| formula | symmetry | functional | result |
|---|---|---|---|
| MnNbO3 | R-3c | v2-sregTM | N(E) within ~0.2 eV of EF 0.295 states/eV per atom; spin polarization around the Fermi energy -81.35 %; largest local spin magnetic moment μ_spin 4.316 μ_B |
| bcc Sb | - | MN15-L | N(E) within ~0.2 eV of EF 0.611 states/eV per atom; Fermi velocity averaged over the Fermi surface 14.59 10⁵ m/s |
| Cr2Pd2AgAu3 | Fmmm | PBEsol+DMFT | maximum PM-phase persistent d-shell moment 4.465 μ_B; maximum instantaneous local moment of a d shell 4.531 μ_B |
| La4AgAuPb4 | Cm | BEEF-vdW | N(E) within ~0.2 eV of EF 0.813 states/eV per atom |